{"compound": "cubic Ca₂GeZn", "space_group": "Fm3̄m", "method": "r2SCAN meta-GGA", "crystal density [g cm⁻³]": 3.81, "decomposition energy (negative if stable) [meV/atom]": 90, "energy of cohesion [eV atom⁻¹]": 2.89, "DOS at the Fermi level [per eV per atom]": 0.15}
{"compound": "monoclinic BiCaIO₂", "space_group": "P2₁/m", "method": "r2SCAN+rVV10", "crystal density [g cm⁻³]": 5.98, "decomposition energy (negative if stable) [meV/atom]": 19, "energy of cohesion [eV atom⁻¹]": 4.41}
{"compound": "beta-lithium boronitride", "method": "r2SCAN meta-GGA", "crystal density [g cm⁻³]": 1.78, "decomposition energy (negative if stable) [meV/atom]": -203, "energy of cohesion [eV atom⁻¹]": 4.38, "expt.": "density 1.74 g/cm³ (β, monoclinic, experimental density)"}
{"compound": "tetragonal Ag₃Ca₅", "space_group": "I4/mcm", "method": "GGA-PBE", "crystal density [g cm⁻³]": 3.63, "decomposition energy (negative if stable) [meV/atom]": -6, "energy of cohesion [eV atom⁻¹]": 2.43, "DOS at the Fermi level [per eV per atom]": 0.68}
{"compound": "Li7B4AsO12", "space_group": "P2", "method": "r2SCAN meta-GGA", "crystal density [g cm⁻³]": 3.01, "decomposition energy (negative if stable) [meV/atom]": 120, "energy of cohesion [eV atom⁻¹]": 5.32}
{"compound": "triclinic C₇H₄NCl", "space_group": "P1", "method": "r2SCAN+D4", "crystal density [g cm⁻³]": 1.50, "decomposition energy (negative if stable) [meV/atom]": 520}
{"compound": "cubic BiLuPd₂", "space_group": "Fm3̄m", "method": "r2SCAN meta-GGA", "crystal density [g cm⁻³]": 12.51, "decomposition energy (negative if stable) [meV/atom]": 108, "energy of cohesion [eV atom⁻¹]": 4.43, "DOS at the Fermi level [per eV per atom]": 0.23}
{"compound": "orthorhombic BeNbSi", "space_group": "Pnma", "method": "r2SCAN meta-GGA", "crystal density [g cm⁻³]": 5.71, "energy of cohesion [eV atom⁻¹]": 5.46, "DOS at the Fermi level [per eV per atom]": 0.35}